hybrid DFT (HSE06) gives interstitial H in non-crystalline In-Sn oxide of metal ratio In:Sn = 1:1 (remark: a learned potential made the glass; not checked against measurements; some of its traps are shallow in r2SCAN, and may ionise in a larger cell) a standard deviation across sites of the energy of a hydroxyl next to two trapped electrons relative to the hydride in charge state -1 of 0.56 eV. DD-PBE0 gives interstitial H in non-crystalline In-Y oxide of metal ratio In:Y = 5:1 (remark: a learned potential made the glass; not checked against measurements; some of its traps are shallow in r2SCAN, and may ionise in a larger cell) a standard deviation across sites of the energy of a hydroxyl next to two trapped electrons relative to the hydride in charge state -1 of 0.36 eV. DD-PBE0 gives H_i defect in amorphous In-Sn-Zn oxide, cation ratio In:Sn:Zn = 4:1:1 (remark: a learned potential made the glass; not checked against measurements; some of its traps are shallow in r2SCAN, and may ionise in a larger cell) a standard deviation across sites of the energy of a hydroxyl next to two trapped electrons relative to the hydride in charge state -1 of 0.54 eV.